Relaxed structures from a DFT study of these cases:
- Al on Ga's site with added F near the interface of amorphous HfO2 on amorphous InGaZnO4
- Al on Ga's site near the interface of amorphous HfO2 on amorphous InGaZnO4

They can include metastable forms and reference structures, such as a clean host or a free molecule. Learned potentials proposed many of the starting structures, and made any amorphous part.

A periodic cell (AlFGa19Hf40In20O160Zn20, charge -1), relaxed in r2SCAN:
261
Lattice="11 0 0 0 11 0 0 0 26.3517" pbc="T T T"
O 7.902 1.062 0.056
O 6.078 8.394 0.107
In 1.74 9.306 0.245
O 4.385 5.708 0.432
O 5.198 0.087 0.464
Ga 0.864 4.336 0.712
O 3.462 8.267 0.671
In 9.571 2.144 0.925
O 10.371 5.579 0.87
Zn 5.258 2.033 1.011
O 0.254 7.939 1.117
O 7.642 9.794 1.53
Zn 7.021 7.524 1.623
O 7.203 5.442 1.679
In 4.865 9.568 1.827
In 1.893 1.028 1.917
In 9.705 9.53 1.904
O 0.754 10.283 1.852
O 0.747 2.823 1.969
O 1.866 5.354 1.971
Zn 7.291 0.616 2.072
O 3.665 2.145 2.19
In 3.673 6.596 2.223
Ga 9.003 5.519 2.273
O 8.838 7.473 2.305
O 6.643 2.435 2.36
Ga 0.686 6.757 2.481
O 9.239 3.645 2.641
O 9.283 0.833 2.661
O 5.386 7.75 2.791
O 3.212 10.435 2.83
Zn 2.981 3.778 2.879
Zn 6.27 4.236 2.959
O 2.019 7.811 3.139
O 5.855 10.878 3.389
O 4.537 4.874 3.454
O 10.484 5.894 3.608
Ga 1.629 9.596 3.602
Zn 4.233 0.933 3.716
In 0.13 3.828 3.8
Zn 8.183 2.453 3.883
O 10.405 9.287 3.946
O 1.255 0.625 4.105
O 7.708 5.91 4.406
In 10.223 0.374 4.611
O 2.031 4.001 4.567
In 9.227 7.561 4.638
In 5.881 7.191 4.763
O 7.38 8.672 4.812
Ga 6.874 10.384 4.811
O 6.793 3.288 5.029
O 3.741 6.828 4.962
O 8.197 0.676 5.232
O 10.191 2.649 5.209
O 3.77 1.734 5.397
O 2.161 9.433 5.449
In 3.701 4.808 5.534
Ga 7.355 4.837 5.886
Zn 5.471 2.171 6.044
In 2.047 0.653 6.106
Ga 3.109 8.014 6.168
O 6.007 0.068 6.311
O 5.716 5.608 6.317
O 10.568 7.256 6.256
O 0.017 10.733 6.494
O 4.889 8.461 6.707
Zn 0.545 8.805 6.745
F 8.266 7.059 6.762
Ga 10.568 3.111 6.974
Ga 7.736 0.926 7.099
O 8.496 4.707 7.331
O 0.033 4.82 7.445
Al 9.728 6.159 7.427
O 3.281 4.498 7.543
Ga 4.917 10.133 7.474
O 0.975 1.957 7.592
O 2.076 7.518 7.589
O 6.456 2.205 7.71
O 3.177 10.716 7.709
O 9.191 2.092 7.776
Zn 5.613 6.92 7.765
Zn 1.719 5.64 7.989
O 8.465 10.514 8.049
In 10.4 0.369 8.426
O 0.594 9.532 8.816
In 7.786 3.445 8.901
O 7.102 7.238 8.909
O 5.759 10.406 9.062
Zn 1.984 2.279 9.154
Ga 4.159 4.524 9.245
O 10.132 6.703 9.181
Ga 2.382 9.975 9.241
O 4.488 6.411 9.264
In 7.548 9.165 9.308
Zn 5.478 1.387 9.437
O 3.898 2.667 9.539
O 6.071 4.438 10.02
Ga 10.868 8.289 9.991
O 3.639 8.908 10.037
O 2.362 5.37 10.076
O 2.133 0.46 10.261
O 7.163 1.94 10.272
O 10.075 0.905 10.4
O 9.022 3.959 10.542
Ga 3.115 7.123 10.467
O 9.285 9.014 10.614
Ga 9.596 5.701 10.676
In 6.265 6.552 10.668
O 1.3 2.747 10.945
O 1.348 7.87 11.025
Ga 4.905 9.849 11.136
O 6.493 8.822 11.185
O 5.033 0.682 11.314
In 8.297 0.643 11.361
Zn 0.629 0.608 11.542
In 3.352 1.838 11.557
Ga 1.66 4.421 11.598
O 8.183 6.4 11.634
Zn 6.705 3.314 11.688
O 10.961 5.249 11.852
O 4.478 6.745 11.889
O 3.443 3.913 12.14
In 9.849 3.246 12.406
In 8.55 8.427 12.541
O 0.331 9.975 12.585
O 4.208 9.428 12.815
O 7.898 2.17 12.882
Ga 4.401 5.223 12.893
Ga 1.042 8.322 12.921
O 8.127 10.505 13.045
O 6.14 4.531 13.125
O 10.746 1.567 13.19
O 2.626 1.032 13.328
O 1.989 6.707 13.434
O 10.373 7.508 13.366
Zn 5.504 8.269 13.504
O 1.128 3.933 13.561
Zn 7.746 5.766 13.679
O 7.191 7.599 13.841
Zn 10.246 10.716 13.934
O 9.377 4.596 13.97
Hf 0.193 5.742 14.107
Zn 3.231 10.338 14.158
Hf 1.4 2.142 14.444
Hf 7.423 0.977 14.625
O 4.228 5.519 14.722
O 1.833 8.861 14.75
O 5.648 2.265 15.063
Hf 2.965 7.151 15.262
O 4.7 8.211 15.339
Hf 5.653 4.244 15.389
O 8.965 10.885 15.403
O 0.67 0.331 15.519
O 7.335 5.191 15.649
O 8.425 2.359 15.718
O 6.088 10.835 15.718
O 2.861 2.627 15.832
O 1.625 5.668 15.811
O 0.077 2.808 15.922
O 10.18 6.022 15.901
O 3.348 10.74 16.065
Hf 9.181 4.271 16.181
Hf 4.515 1.275 16.517
Hf 10.002 1.161 16.572
Hf 1.298 9.743 16.71
Hf 5.832 9.049 16.777
O 7.508 8.055 16.924
O 2.39 7.853 17.141
O 10.793 8.264 17.126
O 5.375 4.279 17.328
Hf 0.587 6.415 17.435
Hf 1.756 3.357 17.469
O 10.877 4.346 17.646
O 10.476 10.608 17.821
O 8.299 4.622 17.947
O 5.085 7.411 17.917
O 5.843 1.47 18.032
Hf 6.738 6.112 18.147
Hf 9.033 8.759 18.136
O 9.322 1.983 18.299
O 3.463 2.285 18.257
O 2.246 10.265 18.35
O 2.104 5.149 18.544
O 5.098 9.924 18.527
O 1.018 1.98 18.642
O 7.95 10.406 18.558
Hf 3.537 8.502 19.012
Hf 5.213 3.216 19.149
O 8.112 7.186 19.196
Hf 9.821 3.781 19.296
O 10.582 6.136 19.313
Hf 9.665 0.423 19.642
Hf 6.306 0.252 19.749
Hf 2.551 0.843 19.678
O 5.832 5.294 19.692
O 1.659 7.777 19.692
O 9.973 8.947 19.969
O 6.838 2.504 20.163
O 4.552 1.272 20.367
Hf 1.381 5.771 20.37
O 8.621 4.777 20.524
O 0.511 0.173 20.606
O 2.993 9.929 20.615
O 0.419 4.037 20.713
O 4.258 7.594 20.655
O 9.688 2.207 20.758
O 4.159 3.828 20.786
O 8.107 0.172 20.925
Hf 9.257 6.683 20.909
Hf 0.787 9.126 21.045
O 2.265 1.998 21.38
O 5.986 9.919 21.44
Hf 4.671 5.718 21.59
Hf 7.541 3.535 21.739
O 0.158 7.021 21.748
Hf 0.375 2.242 21.876
O 7.911 7.825 21.857
O 2.546 5.929 21.982
Hf 4.123 2.33 22.321
O 6.513 5.199 22.276
Hf 4.183 9.222 22.255
Hf 7.905 9.775 22.396
O 2.08 8.685 22.602
O 10.082 9.547 22.565
O 4.035 0.222 22.838
O 8.955 5.624 22.847
O 6.161 2.42 22.872
O 5.093 7.381 23.082
O 4.15 4.285 23.21
O 8.723 2.881 23.252
O 0.605 0.811 23.446
O 0.412 3.398 23.517
Hf 1.531 6.96 23.457
Hf 7.251 6.719 23.558
O 8.524 0.103 24.014
O 7.254 8.76 24.111
O 3.26 2.112 24.29
Hf 9.685 4.421 24.35
Hf 10.405 10.404 24.382
O 3.974 9.263 24.506
O 6.13 0.306 24.566
Hf 7.315 1.996 24.583
O 0.094 6.016 24.598
O 2.958 6.342 24.698
Hf 4.133 0.239 24.873
O 5.893 5.833 24.878
O 0.62 8.618 24.887
Hf 1.202 2.053 25
Hf 4.002 4.345 25.18
O 8.492 6.351 25.243
Hf 4.592 7.416 25.325
O 8.216 3.625 25.583
O 5.561 3.054 25.724
Hf 7.283 10.021 25.793
O 10.807 0.788 25.918
O 10.732 3.323 25.916
Hf 10.158 7.261 25.884
O 9.308 9.239 25.907
O 2.251 3.689 25.997
O 2.39 0.377 26.11
Zn 6.85 4.842 26.252

A periodic cell (AlFGa19Hf40In20O160Zn20, charge -1), relaxed in HSE06:
261
Lattice="11 0 0 0 11 0 0 0 26.3517" pbc="T T T"
O 7.947 1.087 0.055
O 6.038 8.434 0.153
In 1.65 9.329 0.335
O 4.289 5.76 0.418
O 5.08 0.129 0.524
O 3.393 8.319 0.676
Ga 0.815 4.285 0.751
O 10.406 5.621 0.91
In 9.652 2.028 0.956
Zn 5.19 2.045 1.066
O 0.104 8.017 1.184
O 7.764 9.786 1.439
O 7.156 5.411 1.661
Zn 6.902 7.465 1.651
In 4.779 9.582 1.854
Zn 7.289 0.61 1.997
In 1.94 0.974 1.991
O 0.719 2.733 1.995
In 9.697 9.523 2.026
O 1.764 5.28 2.094
O 0.764 10.273 2.079
Ga 8.96 5.509 2.222
In 3.546 6.581 2.162
O 3.631 2.106 2.33
O 8.729 7.433 2.348
O 6.577 2.435 2.413
Ga 0.587 6.758 2.504
O 9.223 3.659 2.594
O 9.272 0.848 2.704
O 5.213 7.716 2.792
Zn 2.906 3.745 2.969
Zn 6.194 4.26 2.991
O 1.958 7.823 3.087
O 3.221 10.435 3.101
O 5.95 10.814 3.217
O 4.432 4.913 3.437
O 10.409 5.908 3.663
Zn 4.436 0.942 3.812
Zn 8.105 2.463 3.834
In 0.024 3.841 3.779
Ga 1.659 9.576 3.797
O 10.041 9.348 4.12
O 1.186 0.533 4.413
O 7.521 5.985 4.466
In 8.891 7.585 4.557
In 10.079 0.442 4.695
O 1.866 3.647 4.696
In 5.481 7.182 4.787
O 7.03 8.585 4.794
Ga 6.749 10.354 4.848
O 6.797 3.406 4.976
O 3.358 6.587 5.112
O 7.951 0.765 5.214
O 10.06 2.657 5.189
O 4.019 2.363 5.323
In 3.711 4.569 5.553
O 1.505 8.986 5.596
O 5.263 0.084 5.695
In 2.205 1.531 5.921
Ga 7.217 4.913 5.904
Zn 5.802 2.049 5.996
O 5.566 5.648 6.321
Ga 2.677 7.772 6.3
O 9.7 7.445 6.508
O 4.468 8.41 6.62
Zn 10.796 9.086 6.626
O 10.032 10.972 6.79
Ga 10.5 3.124 6.92
F 7.48 9.933 6.934
Ga 4.613 10.186 7.143
Ga 8.182 0.735 7.217
O 10.909 4.875 7.243
O 8.28 4.896 7.393
O 2.9 10.9 7.351
O 1.034 2.212 7.488
O 3.277 4.364 7.566
Al 9.621 6.073 7.584
O 6.696 1.921 7.651
Zn 5.4 7.023 7.736
O 1.983 7.196 7.916
O 9.298 2.264 7.996
Zn 1.615 5.245 8.004
O 7.081 7.316 8.619
O 0.347 9.399 8.567
O 5.529 10.384 8.667
Ga 2.119 10.061 8.83
In 10.464 0.576 8.883
In 7.653 3.393 8.921
O 8.393 0.028 9.056
Zn 2.098 2.294 9.119
In 7.336 9.266 9.114
Zn 5.45 1.242 9.292
Ga 4.175 4.532 9.261
O 4.383 6.486 9.297
O 10.029 6.545 9.26
O 3.969 2.639 9.504
O 1.432 0.481 9.726
Ga 2.678 7.186 9.722
O 6.042 4.572 9.791
O 3.296 9.021 9.771
Ga 10.695 8.236 9.871
O 2.284 5.229 9.969
O 6.874 2.038 10.4
In 6.299 6.642 10.504
O 9.21 8.986 10.595
O 8.746 3.969 10.679
O 10.023 1.341 10.842
Ga 9.533 5.624 10.811
O 1.189 7.748 10.828
O 6.272 8.853 10.901
O 4.728 0.469 11.024
O 1.594 2.627 11.037
Ga 4.596 9.662 11.033
In 8.124 0.601 11.218
Zn 0.76 0.748 11.643
In 3.599 1.999 11.619
Ga 1.751 4.392 11.614
O 8.138 6.463 11.631
Zn 6.876 3.418 11.759
O 10.962 5.029 11.821
O 3.634 4.05 11.995
O 4.933 6.778 12.062
In 9.813 3.045 12.383
In 8.608 8.467 12.542
O 0.572 9.989 12.515
Ga 1.117 8.25 12.721
O 4.064 9.298 12.753
O 7.939 2.098 12.906
Ga 4.572 5.273 12.908
O 7.963 10.487 12.93
O 6.242 4.459 13.231
O 10.451 7.477 13.238
O 2.804 1.087 13.316
O 2.034 6.725 13.345
O 10.937 1.615 13.373
Zn 5.525 8.184 13.39
O 1.384 4 13.554
Zn 7.76 5.829 13.707
O 9.449 4.545 13.931
O 7.296 7.694 13.88
Hf 0.231 5.712 14.05
Zn 10.618 10.686 13.984
Zn 3.24 10.306 14.138
Hf 1.599 2.226 14.452
Hf 7.556 0.889 14.576
O 4.25 5.457 14.73
O 1.851 8.836 14.792
O 5.758 2.212 15.091
Hf 2.999 7.157 15.207
O 4.762 8.159 15.279
O 9.168 10.858 15.261
Hf 5.671 4.186 15.403
O 0.852 0.292 15.55
O 7.362 5.159 15.649
O 8.597 2.313 15.676
O 1.649 5.697 15.74
O 6.233 10.795 15.744
O 10.218 5.989 15.847
O 3.055 2.645 15.873
O 0.324 2.753 15.974
O 3.507 10.682 16.044
Hf 9.184 4.264 16.14
Hf 10.146 1.14 16.519
Hf 4.638 1.216 16.531
Hf 5.871 9 16.721
Hf 1.365 9.671 16.727
O 7.546 8.01 16.932
O 2.459 7.806 17.137
O 10.841 8.211 17.135
O 5.467 4.259 17.365
Hf 0.626 6.359 17.384
Hf 1.838 3.301 17.495
O 10.916 4.314 17.616
O 10.537 10.568 17.781
O 8.345 4.59 17.933
O 5.133 7.379 17.909
O 5.933 1.447 18.073
Hf 9.074 8.711 18.125
O 9.413 1.933 18.247
Hf 6.755 6.07 18.154
O 3.538 2.23 18.284
O 2.337 10.232 18.349
O 2.131 5.12 18.524
O 5.17 9.887 18.506
O 8.021 10.368 18.553
O 1.098 1.955 18.687
Hf 3.6 8.473 19.004
Hf 5.272 3.183 19.178
O 8.149 7.156 19.2
Hf 9.861 3.729 19.256
O 10.624 6.114 19.295
Hf 9.723 0.375 19.602
Hf 6.359 0.206 19.735
Hf 2.616 0.809 19.692
O 5.863 5.272 19.718
O 1.717 7.754 19.696
O 10.02 8.932 19.955
O 6.892 2.509 20.205
Hf 1.398 5.749 20.342
O 4.616 1.243 20.394
O 8.669 4.734 20.497
O 0.567 0.127 20.599
O 3.05 9.9 20.625
O 9.772 2.148 20.697
O 0.444 4.016 20.716
O 4.296 7.566 20.659
O 4.205 3.793 20.809
O 8.155 0.122 20.905
Hf 9.282 6.637 20.879
Hf 0.831 9.094 21.017
O 2.307 1.959 21.405
O 6.027 9.88 21.443
Hf 4.674 5.697 21.595
O 0.176 6.99 21.73
Hf 7.574 3.567 21.76
Hf 0.408 2.221 21.864
O 7.962 7.777 21.876
O 2.555 5.9 21.969
Hf 4.157 2.301 22.343
O 6.502 5.195 22.304
Hf 4.216 9.214 22.263
Hf 7.931 9.728 22.364
O 2.095 8.667 22.602
O 10.109 9.508 22.564
O 8.928 5.536 22.822
O 4.098 0.217 22.87
O 6.212 2.422 22.915
O 5.083 7.363 23.091
O 8.827 2.801 23.171
O 4.144 4.244 23.234
Hf 1.542 6.938 23.425
O 0.615 0.799 23.461
O 0.446 3.367 23.539
Hf 7.241 6.697 23.568
O 8.529 0.079 23.988
O 7.207 8.748 24.085
O 3.233 2.067 24.336
Hf 9.701 4.391 24.3
Hf 10.434 10.355 24.351
Hf 7.425 1.915 24.51
O 3.989 9.265 24.5
O 0.099 6.005 24.574
O 6.136 0.314 24.656
O 2.957 6.345 24.68
Hf 4.134 0.221 24.922
O 5.892 5.879 24.929
O 0.658 8.611 24.928
Hf 1.194 2.031 25.012
Hf 3.937 4.366 25.193
O 8.525 6.373 25.209
Hf 4.575 7.434 25.326
O 8.133 3.652 25.397
Hf 10.165 7.267 25.844
O 9.304 9.184 25.758
Hf 7.331 9.971 25.765
O 10.829 0.718 25.939
O 5.445 3.152 25.862
O 10.672 3.293 25.947
O 2.199 3.687 26.029
O 2.371 0.34 26.206
Zn 6.766 4.726 26.253

A periodic cell (Ga20Hf40In20O160Zn20), relaxed in r2SCAN:
260
Lattice="11 0 0 0 11 0 0 0 26.3517" pbc="T T T"
O 7.928 1.083 0.056
O 6.02 8.444 0.157
In 1.651 9.334 0.328
O 4.332 5.735 0.433
O 5.081 0.146 0.506
O 3.39 8.295 0.675
Ga 0.836 4.314 0.754
In 9.616 2.096 0.927
O 10.4 5.636 0.896
Zn 5.161 2.069 1.017
O 0.126 8.003 1.19
O 7.723 9.811 1.468
Zn 6.881 7.479 1.632
O 7.145 5.448 1.656
In 4.759 9.59 1.826
Zn 7.256 0.649 1.965
In 1.915 1.006 1.962
O 0.698 2.764 2.003
In 9.685 9.512 1.959
O 1.762 5.303 2.123
O 0.727 10.302 2.058
Ga 8.963 5.561 2.194
In 3.567 6.591 2.169
O 3.627 2.143 2.304
O 6.553 2.485 2.343
O 8.696 7.47 2.359
Ga 0.608 6.793 2.549
O 9.225 3.727 2.557
O 9.168 0.983 2.774
O 5.239 7.76 2.841
Zn 6.143 4.282 2.923
Zn 2.895 3.763 2.989
O 1.979 7.866 3.112
O 3.203 10.469 3.066
O 5.93 10.849 3.188
O 4.427 4.934 3.452
Zn 8.113 2.542 3.728
O 10.393 5.957 3.684
Zn 4.392 0.973 3.786
In 0.006 3.869 3.787
Ga 1.643 9.616 3.8
O 10.023 9.375 4.074
O 1.171 0.539 4.4
O 7.471 6.038 4.5
In 8.87 7.633 4.562
In 10.041 0.453 4.688
O 1.841 3.63 4.72
In 5.469 7.171 4.83
Ga 6.66 10.35 4.791
O 6.825 3.358 4.934
O 3.317 6.562 5.121
O 7.02 8.629 5.128
O 10.002 2.672 5.189
O 4.01 2.38 5.314
O 7.891 0.609 5.399
O 5.177 0.079 5.641
In 3.679 4.556 5.598
O 1.528 9.017 5.614
In 2.191 1.526 5.927
Ga 7.19 4.872 5.88
Zn 5.788 2.029 5.965
Ga 2.647 7.746 6.315
O 5.538 5.584 6.356
O 9.668 7.588 6.52
O 4.453 8.359 6.637
Zn 10.855 9.141 6.652
O 10.086 10.981 6.761
Ga 10.479 3.153 6.911
Ga 4.6 10.143 7.103
O 10.918 4.891 7.236
Ga 8.182 0.868 7.251
O 8.244 4.841 7.38
O 2.938 10.918 7.393
O 0.982 2.171 7.511
O 6.654 2.007 7.644
O 3.222 4.322 7.617
Ga 9.555 6.153 7.618
Zn 5.435 7 7.745
O 1.97 7.196 7.948
O 9.285 2.285 8.006
Zn 1.586 5.252 8.06
O 5.842 10.381 8.373
O 7.155 7.233 8.602
O 0.386 9.431 8.605
In 10.541 0.589 8.829
Ga 2.174 10.069 8.877
O 8.442 10.933 8.867
In 7.642 3.426 8.951
Zn 2.111 2.332 9.097
Zn 5.491 1.186 9.209
In 7.439 9.171 9.157
Ga 4.165 4.513 9.304
O 4.419 6.46 9.297
O 10.095 6.603 9.347
O 3.998 2.615 9.49
Ga 2.708 7.182 9.74
O 3.404 8.994 9.706
O 1.509 0.494 9.769
O 6.037 4.531 9.901
O 2.298 5.253 10.006
Ga 10.749 8.301 9.953
O 6.9 1.962 10.375
In 6.307 6.605 10.54
O 9.212 9.043 10.63
O 8.764 3.981 10.682
O 4.674 0.392 10.841
O 10.025 1.295 10.783
Ga 9.558 5.638 10.851
O 1.266 7.817 10.877
O 6.281 8.82 10.871
O 1.578 2.652 11.01
Ga 4.606 9.601 11.065
In 8.155 0.541 11.222
Zn 0.763 0.734 11.636
In 3.593 1.945 11.56
Ga 1.771 4.391 11.643
O 8.155 6.485 11.656
Zn 6.835 3.358 11.752
O 10.979 5.029 11.853
O 3.664 4.016 11.973
O 4.91 6.783 12.079
In 9.81 3.04 12.371
O 0.506 9.971 12.501
In 8.644 8.454 12.611
Ga 1.156 8.265 12.808
O 4.103 9.299 12.784
O 7.935 2.066 12.888
Ga 4.579 5.249 12.904
O 7.923 10.452 12.95
O 6.262 4.444 13.219
O 2.801 1.048 13.271
O 10.931 1.593 13.338
O 10.476 7.457 13.262
O 2.055 6.673 13.352
Zn 5.538 8.152 13.437
O 1.407 3.968 13.563
Zn 7.775 5.796 13.72
O 9.446 4.527 13.937
O 7.299 7.659 13.923
Zn 10.578 10.681 13.973
Hf 0.244 5.68 14.065
Zn 3.26 10.299 14.156
Hf 1.601 2.186 14.444
Hf 7.535 0.881 14.582
O 4.261 5.435 14.73
O 1.858 8.811 14.736
O 5.751 2.19 15.073
Hf 3.01 7.111 15.211
O 4.755 8.147 15.291
O 9.154 10.842 15.267
Hf 5.686 4.166 15.402
O 0.843 0.282 15.527
O 8.574 2.302 15.676
O 7.369 5.151 15.662
O 6.214 10.776 15.74
O 1.662 5.651 15.764
O 3.049 2.618 15.856
O 0.296 2.755 15.942
O 10.222 5.981 15.853
O 3.476 10.666 16.049
Hf 9.2 4.243 16.153
Hf 10.138 1.135 16.519
Hf 4.63 1.202 16.528
Hf 5.876 8.986 16.73
Hf 1.36 9.668 16.716
O 7.551 7.994 16.925
O 2.45 7.802 17.118
O 10.838 8.209 17.123
O 5.453 4.241 17.356
Hf 0.629 6.359 17.396
Hf 1.836 3.304 17.476
O 10.92 4.305 17.616
O 10.538 10.566 17.784
O 8.347 4.581 17.941
O 5.125 7.364 17.907
O 5.931 1.439 18.057
Hf 6.766 6.061 18.139
Hf 9.073 8.706 18.125
O 9.406 1.943 18.245
O 3.531 2.223 18.273
O 2.316 10.227 18.342
O 2.144 5.11 18.528
O 5.161 9.885 18.504
O 8.017 10.365 18.546
O 1.085 1.949 18.663
Hf 3.598 8.463 18.994
Hf 5.263 3.179 19.166
O 8.144 7.147 19.195
Hf 9.863 3.746 19.267
O 10.626 6.097 19.295
Hf 9.714 0.392 19.597
Hf 6.355 0.208 19.734
Hf 2.608 0.808 19.679
O 5.872 5.262 19.711
O 1.715 7.746 19.683
O 10.018 8.884 19.962
O 6.892 2.491 20.183
Hf 1.412 5.737 20.346
O 4.61 1.242 20.386
O 8.674 4.749 20.515
O 0.547 0.126 20.596
O 3.041 9.898 20.616
O 9.746 2.163 20.711
O 0.457 4.006 20.719
O 4.304 7.567 20.651
O 4.189 3.797 20.794
O 8.156 0.124 20.903
Hf 9.288 6.664 20.884
Hf 0.834 9.089 21.012
O 2.298 1.954 21.392
O 6.018 9.892 21.446
Hf 4.69 5.696 21.579
Hf 7.573 3.547 21.737
O 0.187 6.992 21.735
Hf 0.403 2.214 21.862
O 7.942 7.794 21.866
O 2.57 5.907 21.972
Hf 4.148 2.306 22.329
O 6.518 5.186 22.298
Hf 4.21 9.216 22.255
Hf 7.925 9.745 22.375
O 2.097 8.671 22.602
O 10.096 9.514 22.574
O 8.954 5.583 22.839
O 4.073 0.219 22.856
O 6.194 2.414 22.892
O 5.087 7.366 23.09
O 8.793 2.824 23.197
O 4.152 4.254 23.222
Hf 1.55 6.939 23.425
O 0.622 0.797 23.466
O 0.444 3.373 23.527
Hf 7.253 6.702 23.561
O 8.522 0.091 24.005
O 7.22 8.747 24.105
O 3.24 2.091 24.33
Hf 9.708 4.398 24.302
Hf 10.425 10.374 24.357
Hf 7.373 1.955 24.533
O 3.981 9.262 24.505
O 6.126 0.31 24.633
O 0.11 6.004 24.579
O 2.962 6.331 24.694
Hf 4.125 0.225 24.902
O 5.897 5.863 24.913
O 0.651 8.617 24.919
Hf 1.198 2.049 25.013
Hf 3.964 4.353 25.182
O 8.514 6.385 25.231
Hf 4.581 7.426 25.307
O 8.184 3.643 25.475
O 5.516 3.113 25.777
Hf 10.174 7.265 25.842
O 9.313 9.213 25.825
Hf 7.32 9.989 25.769
O 10.712 3.33 25.936
O 10.815 0.756 25.951
O 2.234 3.686 26.055
O 2.368 0.352 26.189
Zn 6.795 4.755 26.245
